Relaxed structures from a DFT study of C on P's site at the In core of the 30° Shockley partial in InP (F-43m)

They can include metastable forms and reference structures, such as a clean host or a free molecule. Learned potentials proposed many of the starting structures, and made any amorphous part.

The defect in the dipole's cell (CIn288P287, charge -1), relaxed in r2SCAN:
576
Lattice="22.3452 -20.4671 0.9988 21.172 20.4671 -0.9253 0 0 16.707" pbc="T T T"
P 13.006 9.794 -0.407
P 27.516 9.769 -0.255
In 15.435 10.638 -0.275
In 29.914 10.632 -0.341
P 17.897 6.389 -0.227
P 25.149 6.371 -0.193
In 20.319 7.227 -0.191
In 27.562 7.207 -0.246
P 20.286 9.783 -0.206
In 22.701 10.627 -0.201
P 15.466 13.198 -0.25
P 22.699 13.184 -0.162
In 17.889 14.049 -0.171
In 25.107 14.032 -0.197
In 25.233 3.814 -0.133
In 32.524 3.768 -0.102
P 17.961 16.605 -0.077
P 25.13 16.589 -0.112
In 20.383 17.472 -0.054
In 15.861 0.442 0.034
In 22.944 0.413 0.023
P 13.523 -0.481 0.14
In 28.002 -2.976 0.235
In 13.549 -3.038 0.295
P 30.53 -7.221 0.39
P 32.973 -3.73 0.362
In 11.178 -6.574 0.487
In 32.949 -6.305 0.482
P 11.227 -4.055 0.496
P 8.738 -7.29 0.621
In 6.346 -3.009 0.741
In 35.399 -2.875 0.848
P 6.393 -0.444 0.875
In 4.058 0.469 0.996
P 42.958 -0.438 1.102
In 40.559 0.428 1.169
P 4.404 3.004 1.248
P 35.576 -0.343 1.27
In 6.856 3.835 1.307
P 6.921 6.391 1.422
P 9.976 -0.639 1.633
In 35.625 3.795 1.561
P 35.939 6.373 1.567
In 9.359 7.211 1.617
P 11.893 2.922 1.718
C 33.535 3.14 1.723
In 31.172 7.275 1.696
P 31.132 9.826 1.731
In 11.795 10.682 1.663
In 14.304 3.828 1.844
P 14.245 6.385 1.763
P 28.777 6.376 1.829
P 16.654 9.789 1.824
In 26.318 10.62 1.84
In 28.847 3.805 1.896
P 21.528 6.377 1.904
In 16.671 7.232 1.851
In 23.944 7.219 1.895
P 23.907 9.777 1.884
In 19.076 10.635 1.881
P 19.091 13.193 1.92
P 26.306 13.179 1.877
In 21.506 14.046 1.937
P 31.339 -0.385 1.973
P 19.188 2.977 1.954
P 26.435 2.969 1.961
In 21.606 3.821 1.969
P 21.564 16.604 2.03
In 23.975 17.468 2.002
P 24.176 -0.442 2.109
In 12.245 0.41 2.143
In 19.35 0.427 2.133
In 26.58 0.416 2.072
P 16.948 -0.427 2.185
In 33.512 0.976 2.222
P 19.516 -17.481 2.302
In 21.919 -16.62 2.253
P 22.001 -14.061 2.338
In 24.415 -13.209 2.343
In 21.991 -6.397 2.34
P 21.929 -3.841 2.263
In 17.103 -2.982 2.3
In 24.344 -2.993 2.269
In 17.156 -13.232 2.403
P 17.19 -10.664 2.43
P 24.447 -10.649 2.373
In 19.595 -9.808 2.378
In 26.867 -9.798 2.417
P 19.58 -7.248 2.359
P 26.865 -7.238 2.384
In 14.752 -6.409 2.45
P 14.709 -3.849 2.41
P 29.258 -3.811 2.353
In 31.678 -2.885 2.385
In 29.288 -6.37 2.458
In 9.963 -3.106 2.479
P 31.728 -10.681 2.56
In 12.375 -9.827 2.569
P 12.357 -7.272 2.612
P 34.163 -7.211 2.596
In 7.536 -6.444 2.719
In 36.595 -6.379 2.822
P 7.56 -3.889 2.778
In 7.824 0.429 2.805
P 36.65 -3.821 2.909
In 39.096 -2.996 3.016
P 2.972 -0.439 3.104
P 39.351 -0.45 3.233
In 0.58 0.437 3.163
In 36.954 0.393 3.339
P 8.134 2.93 3.379
P 37.042 2.971 3.547
In 32.538 3.914 3.553
In 10.592 3.728 3.745
P 10.585 6.312 3.728
In 34.767 7.262 3.653
P 32.359 6.462 3.771
In 13.002 7.219 3.833
P 13.006 9.791 3.771
In 29.933 10.645 3.833
P 30.116 2.993 3.943
In 27.571 7.226 3.911
P 27.528 9.787 3.92
In 15.431 10.646 3.9
P 15.452 13.209 3.924
P 15.528 2.972 3.97
In 17.958 3.819 4.027
In 25.231 3.82 4.042
P 17.89 6.376 3.952
P 25.159 6.378 3.98
In 20.312 7.222 3.988
P 20.288 9.781 3.97
In 22.704 10.631 3.976
P 22.716 13.192 4.014
In 17.878 14.048 4.009
In 25.126 14.048 3.98
In 30.142 0.422 4.081
P 22.823 2.971 4.066
P 17.939 16.604 4.11
P 25.19 16.612 4.062
In 20.358 17.468 4.127
P 20.584 -0.437 4.207
P 27.751 -0.441 4.191
In 15.662 0.426 4.236
In 22.981 0.419 4.189
P 23.123 -17.473 4.338
In 25.542 -16.612 4.343
In 20.722 -2.989 4.346
In 18.261 -16.634 4.382
P 25.626 -14.054 4.435
In 20.781 -13.214 4.43
P 23.21 -7.242 4.435
In 18.377 -6.398 4.45
P 18.32 -3.841 4.38
P 25.573 -3.841 4.375
In 27.995 -2.98 4.413
P 13.222 -0.436 4.369
P 18.377 -14.07 4.475
In 28.05 -13.206 4.501
P 20.809 -10.652 4.463
P 28.091 -10.644 4.516
In 15.999 -9.807 4.526
In 23.223 -9.801 4.457
P 15.976 -7.251 4.52
In 25.63 -6.396 4.46
P 32.993 -3.72 4.534
In 13.476 -2.989 4.477
P 13.602 -10.657 4.625
In 30.518 -9.788 4.627
P 30.535 -7.216 4.565
In 11.115 -6.366 4.673
In 32.953 -6.298 4.654
P 11.058 -3.77 4.69
P 8.734 -7.264 4.799
In 6.434 -3.003 4.909
In 35.455 -2.955 5.017
P 6.738 -0.441 4.999
In 33.592 0.694 5.039
In 4.291 0.427 5.138
P 42.871 -0.439 5.291
In 40.476 0.433 5.366
P 4.442 2.983 5.413
P 35.819 -0.463 5.468
In 6.88 3.818 5.464
P 6.932 6.381 5.584
In 35.936 3.881 5.681
P 35.973 6.44 5.738
P 33.541 3.141 5.801
In 9.363 7.211 5.785
In 11.794 10.682 5.837
P 11.841 2.888 5.926
P 14.231 6.362 5.945
In 31.165 7.254 5.875
P 31.135 9.811 5.907
In 14.275 3.798 6.033
In 28.867 3.824 6.002
P 28.767 6.385 5.996
In 16.66 7.221 6.026
P 16.649 9.782 5.995
In 26.317 10.614 6.016
P 19.195 2.976 6.128
P 26.451 2.975 6.125
In 21.611 3.821 6.146
P 21.532 6.376 6.08
In 23.947 7.217 6.067
P 23.905 9.775 6.061
In 19.073 10.629 6.055
P 19.093 13.188 6.09
P 26.3 13.171 6.06
In 21.509 14.045 6.107
P 31.488 -0.363 6.159
P 21.571 16.604 6.193
In 23.981 17.477 6.159
P 16.97 -0.437 6.281
P 24.16 -0.441 6.3
In 19.366 0.425 6.268
In 26.556 0.421 6.265
In 21.898 -16.618 6.426
P 21.93 -3.837 6.448
In 24.345 -2.991 6.449
P 19.485 -17.475 6.463
P 21.993 -14.059 6.513
In 24.406 -13.201 6.52
P 24.444 -10.642 6.548
P 19.583 -7.237 6.543
In 21.995 -6.393 6.52
P 14.71 -3.86 6.536
P 29.266 -3.808 6.525
In 17.102 -2.99 6.455
In 17.195 -13.195 6.576
P 17.203 -10.636 6.614
In 19.608 -9.795 6.558
In 26.867 -9.794 6.596
P 26.868 -7.233 6.56
In 14.757 -6.418 6.606
In 29.293 -6.368 6.633
In 31.687 -2.881 6.556
In 12.103 0.402 6.565
P 31.728 -10.682 6.733
In 12.374 -9.835 6.704
P 12.359 -7.281 6.701
P 34.16 -7.212 6.772
In 7.53 -6.459 6.908
In 9.927 -3.106 6.919
In 36.593 -6.393 7.016
P 7.528 -3.909 7
P 36.643 -3.838 7.125
In 39.08 -2.986 7.206
P 3.001 -0.427 7.19
In 7.68 0.445 7.233
In 0.602 0.437 7.277
P 39.297 -0.436 7.458
In 36.895 0.456 7.592
P 8.088 2.966 7.582
P 9.932 -0.63 7.744
P 37.088 3.009 7.771
In 34.765 7.273 7.838
In 10.559 3.747 7.942
In 32.388 3.899 7.925
P 10.574 6.325 7.906
P 13.005 9.793 7.946
P 32.356 6.456 7.964
In 12.996 7.222 8.01
In 29.92 10.621 8.008
P 15.558 2.977 8.143
P 30.015 3.003 8.126
P 17.897 6.39 8.127
In 27.564 7.208 8.095
P 20.286 9.783 8.148
P 27.519 9.767 8.097
In 15.435 10.636 8.078
P 15.465 13.196 8.103
In 30.199 0.457 8.194
P 22.827 2.969 8.243
In 17.974 3.838 8.199
In 25.242 3.814 8.212
P 25.152 6.371 8.158
In 20.32 7.227 8.163
In 22.702 10.626 8.153
P 22.699 13.184 8.192
In 17.889 14.047 8.182
In 25.107 14.031 8.158
P 25.129 16.589 8.242
P 27.797 -0.429 8.34
P 17.962 16.603 8.275
In 20.384 17.472 8.299
P 20.541 -0.431 8.392
In 15.86 0.442 8.388
In 22.949 0.415 8.374
P 23.126 -17.473 8.499
In 25.549 -16.615 8.499
In 20.705 -2.984 8.522
P 13.522 -0.481 8.494
In 18.316 -16.622 8.583
P 25.628 -14.057 8.6
In 20.792 -13.208 8.612
P 20.818 -10.648 8.642
In 23.229 -9.798 8.636
P 23.217 -7.24 8.612
In 18.364 -6.391 8.629
In 25.636 -6.391 8.636
P 18.297 -3.832 8.559
P 25.582 -3.835 8.551
In 13.549 -3.038 8.648
In 28.004 -2.972 8.583
P 18.388 -14.06 8.655
In 28.056 -13.22 8.667
P 28.091 -10.655 8.69
In 15.984 -9.799 8.706
P 15.956 -7.239 8.702
P 30.529 -7.225 8.742
P 32.974 -3.734 8.714
P 13.576 -10.632 8.803
In 30.516 -9.797 8.803
In 11.178 -6.575 8.841
In 32.949 -6.311 8.833
P 11.227 -4.056 8.85
P 8.741 -7.298 8.974
In 6.347 -3.011 9.096
In 35.413 -2.918 9.202
P 6.392 -0.445 9.229
In 4.057 0.468 9.349
P 42.957 -0.438 9.454
In 40.558 0.426 9.517
P 35.613 -0.389 9.634
P 4.4 3.004 9.601
In 6.852 3.834 9.66
P 6.919 6.391 9.775
In 35.916 3.88 9.884
P 35.966 6.435 9.918
P 9.976 -0.64 9.988
In 9.357 7.21 9.97
In 11.794 10.68 10.016
P 11.892 2.922 10.072
P 33.508 3.139 10.056
P 14.245 6.385 10.117
In 31.158 7.272 10.065
P 31.134 9.823 10.089
In 14.304 3.828 10.198
In 28.847 3.819 10.243
P 28.769 6.381 10.184
In 16.671 7.232 10.205
In 23.948 7.217 10.248
P 16.653 9.789 10.178
P 23.909 9.776 10.238
In 19.075 10.635 10.235
In 26.321 10.617 10.194
P 26.308 13.176 10.231
P 31.267 -0.448 10.331
P 19.194 2.978 10.307
P 26.44 2.969 10.313
In 21.613 3.821 10.324
P 21.531 6.376 10.258
P 19.091 13.193 10.274
In 21.506 14.045 10.29
In 26.588 0.415 10.421
P 21.564 16.604 10.384
In 23.974 17.468 10.356
P 16.949 -0.426 10.538
P 24.182 -0.44 10.461
In 12.245 0.41 10.497
In 19.351 0.428 10.486
In 21.926 -16.621 10.606
P 21.931 -3.836 10.615
In 24.346 -2.99 10.621
P 19.521 -17.481 10.655
P 22.001 -14.062 10.692
In 24.415 -13.211 10.696
P 24.444 -10.652 10.726
In 19.606 -9.796 10.731
P 19.584 -7.239 10.712
P 26.857 -7.246 10.737
In 21.995 -6.392 10.693
P 29.235 -3.835 10.707
In 17.104 -2.981 10.653
In 31.657 -2.942 10.743
In 33.508 0.673 10.703
In 17.194 -13.199 10.755
P 17.2 -10.641 10.783
In 26.864 -9.805 10.77
In 14.752 -6.409 10.804
In 29.28 -6.39 10.811
P 14.71 -3.849 10.763
In 9.963 -3.108 10.833
P 31.727 -10.683 10.914
In 12.378 -9.83 10.925
P 12.358 -7.275 10.966
P 34.162 -7.214 10.95
In 7.539 -6.451 11.073
P 7.561 -3.894 11.132
In 36.597 -6.392 11.18
In 7.824 0.429 11.159
P 36.656 -3.836 11.272
In 39.101 -3.004 11.372
P 2.971 -0.438 11.456
In 0.58 0.437 11.516
P 39.368 -0.457 11.59
In 36.974 0.378 11.704
P 8.133 2.931 11.732
P 37.088 2.96 11.94
In 34.777 7.254 12.033
In 10.591 3.728 12.099
P 10.584 6.312 12.081
P 13.005 9.791 12.125
In 32.395 3.971 12.217
P 32.348 6.503 12.163
In 13.001 7.218 12.187
In 29.937 10.635 12.198
P 15.529 2.971 12.323
P 30.042 2.964 12.327
P 17.891 6.376 12.305
P 25.161 6.376 12.336
In 20.313 7.222 12.34
In 27.572 7.224 12.279
P 20.288 9.781 12.323
P 27.529 9.784 12.276
In 15.431 10.644 12.257
In 22.705 10.631 12.329
P 15.452 13.207 12.285
In 25.126 14.047 12.333
P 22.833 2.972 12.421
In 17.959 3.818 12.379
In 25.245 3.818 12.403
P 22.716 13.192 12.367
In 17.878 14.047 12.365
P 25.19 16.611 12.415
In 22.982 0.42 12.541
In 30.131 0.386 12.465
P 17.939 16.602 12.468
In 20.359 17.468 12.481
P 27.736 -0.451 12.55
P 20.585 -0.436 12.56
In 15.662 0.425 12.589
P 23.118 -17.472 12.698
In 25.54 -16.613 12.699
P 18.32 -3.841 12.734
P 25.565 -3.846 12.73
In 20.723 -2.989 12.699
P 13.222 -0.437 12.723
In 18.304 -16.633 12.757
P 18.382 -14.067 12.833
P 25.625 -14.056 12.79
In 20.787 -13.213 12.787
P 20.81 -10.651 12.818
In 23.223 -9.802 12.811
P 23.207 -7.244 12.789
In 18.377 -6.397 12.804
In 25.627 -6.401 12.815
In 13.476 -2.99 12.831
In 27.986 -2.991 12.77
In 28.049 -13.208 12.855
P 28.09 -10.646 12.871
In 15.999 -9.806 12.884
P 15.975 -7.251 12.875
P 30.533 -7.22 12.919
P 32.99 -3.725 12.893
P 13.602 -10.664 12.982
In 30.518 -9.792 12.982
In 11.115 -6.368 13.028
In 32.953 -6.305 13.01
P 11.058 -3.773 13.044
P 8.736 -7.271 13.155
In 6.434 -3.003 13.261
In 35.456 -2.958 13.374
P 6.737 -0.441 13.352
In 4.291 0.427 13.491
In 33.603 0.681 13.506
P 42.878 -0.44 13.645
In 40.485 0.434 13.726
P 35.845 -0.468 13.84
P 4.442 2.983 13.768
In 6.88 3.818 13.818
P 6.932 6.381 13.938
In 35.935 3.867 14.063
P 35.968 6.428 14.112
In 9.363 7.211 14.139
In 11.795 10.683 14.192
P 11.841 2.888 14.279
P 33.546 3.104 14.308
P 14.231 6.362 14.298
In 31.168 7.248 14.297
P 31.135 9.806 14.278
In 14.275 3.797 14.386
In 28.873 3.821 14.425
P 21.531 6.375 14.433
P 28.767 6.381 14.363
In 16.66 7.22 14.38
In 23.947 7.217 14.423
P 16.649 9.78 14.35
P 23.905 9.774 14.414
In 19.073 10.628 14.409
In 26.316 10.614 14.372
P 19.094 13.187 14.445
P 26.3 13.171 14.413
P 31.471 -0.375 14.541
P 19.195 2.976 14.48
P 26.454 2.974 14.497
In 21.611 3.82 14.498
In 21.509 14.045 14.46
P 21.572 16.604 14.547
In 23.981 17.477 14.512
P 16.97 -0.438 14.635
In 19.366 0.425 14.621
In 26.546 0.419 14.626
P 24.152 -0.444 14.654
In 21.897 -16.618 14.792
P 21.927 -3.839 14.803
In 17.102 -2.991 14.809
In 24.342 -2.993 14.805
P 19.485 -17.476 14.85
P 21.992 -14.059 14.871
In 17.19 -13.201 14.937
In 24.406 -13.202 14.875
P 24.443 -10.643 14.903
In 19.605 -9.798 14.913
P 19.581 -7.24 14.898
P 26.866 -7.236 14.915
In 21.992 -6.395 14.875
P 14.71 -3.861 14.89
P 29.26 -3.813 14.88
In 31.682 -2.894 14.918
In 12.103 0.403 14.918
P 17.2 -10.642 14.969
In 26.866 -9.796 14.95
In 14.757 -6.42 14.962
In 29.291 -6.373 14.988
P 31.729 -10.682 15.089
In 12.374 -9.839 15.064
P 12.359 -7.285 15.055
P 34.16 -7.212 15.13
In 7.529 -6.457 15.26
In 9.927 -3.105 15.272
In 36.592 -6.386 15.374
P 7.528 -3.908 15.353
P 36.637 -3.831 15.489
P 3.003 -0.427 15.545
In 39.077 -2.985 15.562
In 0.604 0.437 15.633
In 7.681 0.446 15.586
P 39.308 -0.437 15.814
P 8.089 2.966 15.935
In 36.916 0.471 15.968
P 9.932 -0.63 16.097
P 37.035 3.019 16.184
In 34.743 7.26 16.221
In 10.56 3.747 16.295
P 10.575 6.326 16.26
P 32.367 6.366 16.345
In 12.997 7.222 16.364
P 15.558 2.977 16.496
P 30.067 3 16.518
In 30.176 0.453 16.583
P 22.819 2.967 16.598
In 17.973 3.837 16.551
P 20.537 -0.433 16.746
P 27.781 -0.437 16.697
P 23.131 -17.474 16.859
In 25.552 -16.614 16.855
P 18.295 -3.836 16.914
P 25.58 -3.838 16.906
In 20.703 -2.986 16.877
In 18.266 -16.627 16.96
P 18.38 -14.065 17.015
P 25.629 -14.057 16.955
In 20.783 -13.213 16.968
In 28.057 -13.219 17.022
P 20.814 -10.652 16.996
P 28.092 -10.654 17.045
In 23.226 -9.8 16.991
P 23.215 -7.243 16.966
In 18.361 -6.395 16.984
In 25.634 -6.393 16.991
In 15.979 -9.807 17.064
P 15.954 -7.245 17.057
P 13.572 -10.642 17.159
In 30.517 -9.794 17.158
